Computed values

| Formula | Space group | System | Method | Result |
|---|---|---|---|---|
| alpha-Al2O3 | R-3c | C on Al's site next to La on Al's site, charge -1, C1 symmetry | RPBE at r²SCAN's lattice | mean distance from C to 2 O neighbours (for the defect's C) 1.368 Å |
| copper dialuminide | I4/mcm, no. 140 | free-standing (100) slab, 0.8 nm thick,, atomic layers: 8, termination: Al on both faces, as-cut spacing to next Al layer: 1.09 Å, adsorbate: ordered H on top face, coverage: 3.5 atoms/nm² | r2SCAN | height of H above the film's highest atom 1.55 Å; shortest distance from adsorbed H to Al 1.59 Å |